Calculated properties

r²SCAN-D4/SMD//B3LYP-D4 with no outer waters predicts that the aqueous conversion of [La(C3H3O4)(H2O)8]²⁺ (tricapped trigonal prismatic, singlet, ligand bound by 1 carboxyl O, protonated at carboxyl O) to [La(C3H3O4)(H2O)7]²⁺ (square antiprismatic, singlet, ligand bound by 1 carboxyl O, protonated at carboxyl O) (balanced by liquid water; ligand, in any protonation state: malonate) (remark: not checked against measurements) has a standard ΔG at 25 °C of -0.1 kJ mol⁻¹.

HSE06 hybrid DFT gives the nitrogen-nitrogen pair (N_O–N_O) in bixbyite Y2O3 (lowest-energy structure taken separately for each charge) (remark: the supercell may bias an open shell's anisotropy; not checked against measurements) a lower bound over defect orientations of the formation energy change per unit tensile biaxial strain in the (001) plane, charge +2, Fermi level at VBM of -128 meV/%, a (dE_f/dε_∥)_max over orientations, (001) biaxial strain, tension positive, q = +2, EF = E_VBM of 39 meV/%, a strain derivative of the defect formation energy for uniaxial stress along [110] (tensile strain positive), charge state +2, EF at the VBM, minimum over defect orientations of -51 meV/% and a maximum strain derivative of the defect formation energy over orientations, uniaxial tension along [110], charge state +2, Fermi level at the VBM of 50 meV/%.

r2SCAN meta-GGA predicts that an O atom (bonded to 1 In and 3 Zn; 3.15 Å from the defect) at an O vacancy with one H 2.7 Å away (charge -1; as H on metal; the missing O was bonded to 4 Zn; the metals nearest to the vacant site are Zn at 1.6 Å, Zn at 1.7 Å, Zn at 1.7 Å, Zn at 2.8 Å and Zn at 3.1 Å) in amorphous In-Zn oxide (In:Zn = 1:5) (remark: not checked against measurements; a learned potential made the glass; metals trap two of the electrons, and in HSE06 such forms are almost never as stable as charge +1; without the cell's charged background, about 0.2 eV higher per unit of positive charge; with the core hole its sign may differ) has an O 1s binding energy shift in the initial-state approximation, relative to the O mean in the pristine film of -0.19 eV and an O 1s binding energy shift without final-state effects, relative to the same atom in the absence of the defect of -0.10 eV.

HSE06 hybrid DFT predicts that Ca on Zr's site next to N on O's site in monoclinic ZrO2 (P21/c) (charge +2, spin 1/2, on the O site with 3 Zr at a mean 2.09 Å, about C1 symmetry, nucleus: O with 4 Zr at 2.11 to 2.29 Å, 2.56 Å from the atom with the most spin) has a ¹⁷O HFC principal value Aii (lowest in magnitude) of -6.08 MHz, an oxygen-17 hyperfine interaction tensor eigenvalue with the middle absolute value of -6.13 MHz, a ¹⁷O principal hyperfine coupling constant (largest in magnitude) of -14.6 MHz and a core spin-polarisation contribution to A_iso(¹⁷O) of 1.96 MHz.

RPBE on r²SCAN geometries gives La on Al's site in RhAl (Pm-3m) (rich limits set by the pure elements or spontaneous vacancies, ignoring other compounds) (remark: not checked against measurements) a La impurity formation energy in the Rh-rich limit, referenced to bulk La of 1.38 eV and a La impurity formation energy in the Al-rich limit, referenced to bulk La of 2.96 eV.

r²SCAN+rVV10 gives the etch step Br2(g) → Br (on a further Si) + Br (on a further Si), with the surface's Si-Si parted (the first reaction of Br2 near the Si-Si back bond of (*Si)SiF3; once the site has reacted with 2 F2) on Si(100)-(2×1):F with one F per dimer atom (periodic slab with a lateral area of 1.18 nm²) (remark: not checked against measurements) an initial-state adsorption energy Ead (negative for binding) of -0.27 eV and a product energy relative to the separated reactants of -2.86 eV.

HSE06 hybrid DFT gives the nitrogen-tantalum pair (N_O–Ta_Hf) in o-HfO2 (Pca21) (charge +1, spin 1/2, on the O site with 3 Hf at a mean 2.10 Å, about C1 symmetry, nucleus: O with 1 Ta at 2.14 Å and 3 Hf at 2.16 to 2.28 Å, 2.63 Å from the atom with the most spin) (remark: the electron may be partly the host's own) a ¹⁷O isotropic hyperfine coupling constant of -18.0 MHz, an A_dip(¹⁷O) (A∥ = A_iso + 2A_dip) of -7.31 MHz, an e²qQ/h for ¹⁷O of -2.62 MHz, an asymmetry parameter of the electric-field-gradient (EFG) tensor of 0.39, an integrated spin magnetization in the atom's Voronoi volume of 0.043 electrons and a site-projected net spin of s character (PAW sphere) of 0.002 electrons.

binary-encounter-Bethe (BEB) theory on Hartree-Fock orbitals with an ωB97M-V threshold gives gaseous Sc(NH2)(NEtMe)2 (name: amidobis(ethylmethylamido)scandium) (remark: not checked against measurements) a total electron impact ionisation cross-section at 50 eV of 25.4 Å², a total electron impact ionisation cross-section at 70 eV of 27.0 Å², a total electron impact ionisation cross-section at 100 eV of 26.5 Å², a total electron impact ionisation cross-section at 200 eV of 21.1 Å², a total electron impact ionisation cross-section at 500 eV of 12.4 Å² and a total electron impact ionisation cross-section at 1000 eV of 7.56 Å².